DFT results

Task: estimate the r²SCAN result for Ca_i in amorphous Si2N2O (charge state q = 0, arithmetic mean over cells) (remark: a learned potential made the glass; the guest binds to a flaw of the glass in some cells).
Answer: q_Bader(Ca) at the starting point of migration 1.58 e, total magnetisation at the starting point of the migration path 0.0 Bohr magnetons, shortest interatomic distance to Ca in the initial state of migration 2.26 Å and glass strain energy at the initial minimum of the migration path 5.62 eV

Task: estimate the r²SCAN result for Ca on Ga's site next to interstitial Be in wurtzite GaN in P63mc (charge +1, atom: Ca with 4 N at 2.22 to 2.29 Å, part of the defect).
Answer: ground-state partial charge on calcium from Bader analysis 1.44 e